Computed values

Q: What does HSE give for Mg4Zn5V6O24 (I-4)?
A: The enthalpy of formation is -2.3 eV atom⁻¹.

Q: What does r2SCAN+U give for triclinic V4Hf3O16 (P-1)?
A: The four-phonon contribution to the total scattering rate of heat-carrying phonons at 300 K (BTE, r2SCAN+U) is 4.3 %.

Task: estimate the r2SCAN+rVV10 result for monoclinic In2Te3Se2 (Cm).
Answer: calculated E_P at the smallest direct gap 1.88 eV

Q: What does r²SCAN give for monoclinic Ac4AsS3 (C2/m)?
A: The polarization contrast in reflectance at 555 nm is 1 points.

Q: What does GGA-PBEsol give for LiMgGa10O16 (C2221) (wavelength: 633, thickness: 10)?
A: The polarization contrast in reflectance at 633 nm is 0 points, the volume-normalized absorption cross-section of a small spherical particle in water, averaged over λ = 400–700 nm is 0.9 μm² per μm³, the volume-normalized absorption cross-section of a small spherical particle in water, averaged over λ = 700–1350 nm is 19.1 μm² per μm³ and the imaginary part of the interband dielectric function averaged over 800–2500 nm is 0.2.

Q: What does r²SCAN give for tetragonal Ti4ZrC5 (I4/m)?
A: The density is 5.29 g/cm^3, the E_compound − E_competing phases is 58 meV/atom, the atomization energy per atom is 7.18 eV atom⁻¹ and the electronic DOS g(E_F) is 0.13 per eV per atom.

Task: estimate the derived from AMSET without the carriers' screening of phonons (r2SCAN's bands fitted to HSE06's, with spin-orbit coupling), and from the phonons' Boltzmann equation (r2SCAN+rVV10) result for orthorhombic PdBaS2 (Cmcm).
Answer: figure of merit zT at 600 K and optimal electron doping, with κ_l scaled from its 300 K value 0.23

Task: estimate the r²SCAN result for rhombohedral MgNd3PbSb3O14 (R-3m).
Answer: bulk modulus 163 GPa